Calculated properties

- hexagonal GaN, Ca–vacancy defect pair (Ca$_\text{Ga}$–V$_\text{N}$), net spin moment: 0 μB for charge +2, 1 μB for charge +1: DFT-r2SCAN (remark: from an extrapolated curve; such barriers missed their lab check, and real ones can be far lower) electron capture barrier E$_b$ (classical, CCD, initial charge state q = +2) 0.41 eV
- monoclinic HfO$_2$, Co replacing Hf (Co$_\text{Hf}$), net spin moment: 4 μB for charge -1, 3 μB for charge -2: DFT-r2SCAN (remark: the host also self-traps holes; from an extrapolated curve; such barriers missed their lab check, and real ones can be far lower) classical activation energy for hole capture at charge -2, from the CC diagram 0.33 eV
- 4H-SiC (P63mc), interstitial Ir, net spin 1 μB at charge +2 and 0 μB at charge +1, in a metastable form at charge +2: HISS (remark: one charge is never the lowest (negative U); such barriers missed their lab check, and real ones can be far lower) classical activation energy for hole capture at charge +1, from the CC diagram 0.00 eV, Marcus barrier for hole capture in charge state +1 0.00 eV
- β-Si3N4 (P63/m), P on N's site, on the N site with 3 Si neighbours at a mean 1.74 Å, net spin 1 μB at charge -1 and 0 μB at charge -2, in a metastable form at charge -2: DFT-r2SCAN (remark: one charge is never the lowest (negative U); such barriers missed their lab check, and real ones can be far lower) electron capture barrier E$_b$ (classical, CCD, initial charge state q = -1) 0.24 eV, Marcus activation energy for electron capture by the defect in charge state -1 0.21 eV, Marcus barrier for hole capture in charge state -2 1.34 eV
- α-quartz SiO$_2$, Pt interstitial defect (Pt$_\text{i}$), net spin moment: 0 μB for charge 0, 1 μB for charge -1: DD-r2SCAN (remark: one charge is never the lowest (negative U); one vibration describes it poorly; such barriers missed their lab check, and real ones can be far lower) electron capture barrier E$_b$ (classical, CCD, initial charge state q = 0) 0.00 eV, Marcus activation energy for electron capture by the defect in charge state 0 0.00 eV
- diamond cubic Si (Fd$\bar{3}$m), Zn–Fe defect pair (Zn$_\text{Si}$–Fe$_\text{i}$), net spin moment: 4 μB for charge 0, 3 μB for charge -1: DFT-r2SCAN (remark: from an extrapolated curve; such barriers missed their lab check, and real ones can be far lower) electron capture barrier E$_b$ (classical, CCD, initial charge state q = 0) 0.15 eV, classical activation energy for hole capture at charge -1, from the CC diagram 1.12 eV
- indium gallium zinc oxide InGaZnO$_4$ (P2/m), H–O defect pair (H$_\text{i}$–O$_\text{i}$), ordered cations, spin moment of 0 μB in the +1 charge state and 1 μB in the 0 charge state, with the +1 state in a metastable geometry: HISS (remark: a lower electronic state was found; one charge is never the lowest (negative U); one vibration describes it poorly; from an extrapolated curve; such barriers missed their lab check, and real ones can be far lower) electron capture barrier E$_b$ (classical, CCD, initial charge state q = +1) 1.07 eV, Marcus activation energy for electron capture by the defect in charge state +1 0.58 eV, Marcus barrier for hole capture in charge state 0 0.10 eV
- corundum (Al$_2$O$_3$), Cd replacing Al (Cd$_\text{Al}$), net spin moment: 2 μB for charge +1, 1 μB for charge 0: DFT-HSE06 (remark: the carrier changes its orbital on the way; such barriers missed their lab check, and real ones can be far lower) classical activation energy for hole capture at charge 0, from the CC diagram 0.01 eV, Marcus barrier for hole capture in charge state 0 0.01 eV